Computed values

As2O3 (arsenic trioxide) [P21], layer: kind 2 of 2 / DFT-HSE06 / theoretical monolayer bandgap E_g 5.19 eV
NbF4 [I4/mmm] / DFT-HSE06 / theoretical monolayer bandgap E_g 2.91 eV
Bi2TeS5 [Cmcm] / r2SCAN+rVV10 / theoretical monolayer bandgap E_g 1.05 eV / theoretical minimum vertical band gap of the free-standing layer 1.06 eV / theoretical monolayer bandgap with SOC 1.00 eV
BaBi2O4 [R-3m] / DFT-HSE06 / theoretical monolayer bandgap E_g 3.81 eV
MoOF [C2/m] / DFT-HSE06 / theoretical monolayer bandgap E_g 2.76 eV
CeS2I2 [P-1] / DFT-HSE06 / theoretical monolayer bandgap E_g 1.83 eV
ScBr3 (scandium bromide) [R-3] / DFT-HSE06 / theoretical monolayer bandgap E_g 4.35 eV
MgHfCl6 [P-31c] / DFT-HSE06 / theoretical monolayer bandgap E_g 5.64 eV
InSBr (indium sulfide bromide) [P3m1] / DFT-HSE06 / theoretical monolayer bandgap E_g 3.56 eV
Zn2P2S6 (zinc phosphorus trisulfide) [C2/m] / DFT-HSE06 / theoretical monolayer bandgap E_g 3.39 eV
GeTe (germanium telluride) [P3m1] / DFT-HSE06 / theoretical monolayer bandgap E_g 2.35 eV
AuI (gold(I) iodide) [P42/ncm] / DFT-HSE06 / theoretical monolayer bandgap E_g 2.64 eV
Sn2As2Se5 [P-3m1] / DFT-HSE06 / theoretical monolayer bandgap E_g 0.37 eV
SnBi2Te4 [R-3m] / r2SCAN+rVV10 / theoretical monolayer bandgap E_g 0.96 eV / theoretical minimum vertical band gap of the free-standing layer 1.05 eV / theoretical monolayer bandgap with SOC 0.23 eV
Bi2Ba2Se5 [P-3m1] / DFT-HSE06 / theoretical monolayer bandgap E_g 1.73 eV
Mo2MnF12 [P-1] / DFT-HSE06 / theoretical monolayer bandgap E_g 2.38 eV
Ba(PF6)2 (barium hexafluorophosphate) [P1] / DFT-HSE06 / theoretical monolayer bandgap E_g 10.16 eV
In2SBr [C2/m] / DFT-HSE06 / theoretical monolayer bandgap E_g 2.94 eV
InGeSe3 [P-31m] / r2SCAN+rVV10 / theoretical monolayer bandgap E_g 1.83 eV / theoretical minimum vertical band gap of the free-standing layer 1.85 eV
PbGd2At2 [P-3m1] / DFT-HSE06 / theoretical monolayer bandgap E_g 0.43 eV
GaGeSe3 [P-31m] / DFT-HSE06 / theoretical monolayer bandgap E_g 2.04 eV
SnCsH [P21/m] / r2SCAN+rVV10 / theoretical monolayer bandgap E_g 0.67 eV / theoretical minimum vertical band gap of the free-standing layer 1.13 eV / theoretical monolayer bandgap with SOC 0.64 eV
HgBa2 [I4/mmm] / r2SCAN+rVV10 / theoretical monolayer bandgap E_g 0.00 eV
Ni3Bi2Te2 [C2/m] / r2SCAN+rVV10 / theoretical monolayer bandgap E_g 0.00 eV
SrGeI4 [C2/m] / DFT-HSE06 / theoretical monolayer bandgap E_g 3.24 eV
TiHf2Te6 [C2/m] / r2SCAN+rVV10 / theoretical monolayer bandgap E_g 0.00 eV
CuP4S3Br [P-1] / r2SCAN+rVV10 / theoretical monolayer bandgap E_g 2.04 eV / theoretical minimum vertical band gap of the free-standing layer 2.27 eV
C9H8MnO6 [P21] / DFT-HSE06 / theoretical monolayer bandgap E_g 3.88 eV
Th2H2TeSe2 [R-3m] / DFT-HSE06 / theoretical monolayer bandgap E_g 3.19 eV
Sb4O5F2 [P21/c] / DFT-HSE06 / theoretical monolayer bandgap E_g 4.55 eV
TaSe2 [Fmm2] / DFT-HSE06 / theoretical monolayer bandgap E_g 0.66 eV
UNa8O6 [R-3] / r2SCAN+rVV10 / theoretical monolayer bandgap E_g 0.00 eV